Simulation summary

[r2SCAN+rVV10] NiRuTaTe2 (space group P1): volume = 20.4 Å³/atom
[r2SCAN] Li2PbTiO4 (space group I-42m): magnetic moment = 0.00 μB/atom
[r2SCAN+U] Li3Mn2(PO4)3 (space group Cc): formation energy = -2.44 eV/atom
[r2SCAN] BaSrSiO4 (space group Cmc2_1): calculated band gap = 4.85 eV